DFT results

Q: What does LAK on r2SCAN geometries give for an In atom (neighbours O at 2.07, 2.10, 2.15 and 2.29 Å; nearest metal Zn at 3.16 Å; 2.15 Å from the defect) with the most spin in its sphere at an O vacancy (charge +1; the missing O was bonded to 2 In and 1 Zn; nearest metals Zn at 1.9 Å, In at 2.2 Å, In at 2.5 Å, Zn at 2.8 Å and Zn at 3.1 Å) in a-InGaZnO4 obtained at a quenching rate of 270 K ps⁻¹ (remark: not checked against measurements; a learned potential made the glass; the isotropic part lacks core polarization; this form is never the stable one in HSE06)?
A: The A_iso(¹¹⁵In) is 2949 MHz, the weakest principal hyperfine coupling to the indium-115 nucleus is 2872 MHz, the A_mid(¹¹⁵In) (hyperfine principal value of intermediate magnitude) is 2876 MHz and the ¹¹⁵In hyperfine coupling tensor principal component (largest in magnitude) is 3098 MHz.

Task: estimate the r2SCAN-D4//ωB97X-D3(BJ) result for the gas-phase ion-pair formation e⁻ + ZrFCl3 → ZrCl3⁺ + F⁻ + e⁻ (remark: not checked against measurements).
Answer: thermochemical threshold at 0 K 11.02 eV

Task: estimate the r2SCAN+rVV10 result for a single Mo adatom on 3% biaxially tensile-strained Cu(110) (remark: the adatom is metastable, as it's lower once it enters or rearranges the surface).
Answer: adatom–Cu bond length (shortest) at the most stable site 2.56 Å, elevation above the unadsorbed surface's outermost atom at the energetically lowest site 1.37 Å, Bader partial charge at the energetically preferred site 0.39 e and unsigned Hirshfeld spin moment of the adatom in its ground-state adsorption site 3.75 μB

Q: What does r2SCAN+rVV10 give for a free-standing (010) film of 4 cation layers cut from polar orthorhombic (Pca21) ZrO2 (polar axis c, in-plane lattice relaxed, with areas as cut, bare) (remark: not checked against measurements)?
A: The cation Bader charge averaged over cation layer 1 on both sides (layer 1 = outermost) is 2.59 e and the cation Bader charge averaged over cation layer 2 on both sides (layer 1 = outermost) is 2.67 e.

Task: estimate the r2SCAN+rVV10 result for tricarbonyl(1,3-cyclohexadiene)ruthenium adsorbed on a full inhibitor layer of butylphosphonic acid (bound by BuPO3H2 → PC4H10O3* + ½ H2; 5.7 per nm²) on bare Ru(0001) (1.57 nm² cell) (remark: the reference layer relaxed to a lower form).
Answer: d_min(O_molecule–H_inhibitor) 2.58 Å, Ru height of the precursor above the pristine layer's top heavy atom 2.5 Å and total Bader charge of the adsorbed molecule -0.01 e

Task: estimate the DFT (PBEsol) result for hexagonal TaZn2 [No. 194] (r2SCAN-relaxed structure).
Answer: average carrier speed at the Fermi level 3.68 ×10⁵ m/s

Task: estimate the ωB97X-D3(BJ) result for gaseous TiOBr2 (name: dibromooxotitanium).
Answer: mode 1 harmonic frequency (6 modes sorted low to high) 52 cm-1, mode 2 harmonic frequency (6 modes sorted low to high) 80 cm-1, mode 3 harmonic frequency (6 modes sorted low to high) 192 cm-1, mode 4 harmonic frequency (6 modes sorted low to high) 278 cm-1, mode 5 harmonic frequency (6 modes sorted low to high) 448 cm-1 and mode 6 harmonic frequency (6 modes sorted low to high) 1141 cm-1

Q: What does DFT (r2SCAN) give for an ordered alloy with Y substituting for 1 of 6 Al atoms in AlN [No. 186] (wurtzite-type, uncharged Al5YN6 cell in space group P31m, [0001] tensile loading with all other stresses relaxed to zero) (remark: on a k-mesh that may miss the band edges)?
A: The calculated band gap at 12.5% tensile strain (highest occupied to lowest unoccupied level, zero if the solute adds carriers) is 3.18 eV, the calculated band gap at 14.3% tensile strain (highest occupied to lowest unoccupied level, zero if the solute adds carriers) is 3.02 eV, the calculated band gap at 15% tensile strain (highest occupied to lowest unoccupied level, zero if the solute adds carriers) is 2.96 eV, the calculated band gap at 15.6% tensile strain (highest occupied to lowest unoccupied level, zero if the solute adds carriers) is 2.91 eV and the calculated band gap at 16.2% tensile strain (highest occupied to lowest unoccupied level, zero if the solute adds carriers) is 2.88 eV.

Q: What does optB88-vdW//r2SCAN+rVV10 give for the reaction Ru(EtCp)2 → C14H17Ru* + H* (by C-H scission, on the surface's metal atoms; Ru(EtCp)2 = bis(ethylcyclopentadienyl)ruthenium) at a full inhibitor layer of benzotriazole (bound by benzotriazole → C6H4N3* + ½ H2; 5.0 per nm²) on bare TiN(100) surface (surface cell area 1.78 nm²) (remark: not checked against measurements; from a constrained structure, not a true saddle)?
A: The ETS relative to the separated reactants is 4.39 eV, the activation barrier relative to the adsorbed state is 5.28 eV and the TS energy on the inhibited surface relative to that on the uninhibited surface, each at its best site is 4.18 eV.

Q: What does RPBE-D3//r2SCAN+rVV10 give for CO* on hexagonal La2O3(0001) hydroxylated to 10.0 OH per nm² (not dissociated, surface concentration 0.83E14 cm-2) (remark: not checked against measurements; one of several forms of this termination; the surface is metastable, as it has a lower form)?
A: The adsorption energy, defined as E(adsorbate/surface) − E(surface) − E(free adsorbate) is -0.18 eV.

Task: estimate the ωB97M-V//ωB97X-D3(BJ) result for Br atom elimination from WClBr3 upon gas-phase electron capture to leave the WClBr2⁻ anion (remark: not checked against measurements).
Answer: thermochemical threshold at 0 K 1.09 eV

Q: What does scalar-relativistic r2SCAN give for an isolated pair of neutral Tc and Ba atoms (lowest electronic state found, relative to the separate atoms) (remark: not checked against measurements)?
A: The interaction potential at an internuclear distance of 0.35 Å is 8926.2 eV, the interaction potential at an internuclear distance of 0.4 Å is 6159.6 eV, the interaction potential at an internuclear distance of 0.45 Å is 4443.2 eV, the interaction potential at an internuclear distance of 0.5 Å is 3293.1 eV, the interaction potential at an internuclear distance of 0.6 Å is 1870.0 eV and the interaction potential at an internuclear distance of 0.7 Å is 1080.7 eV.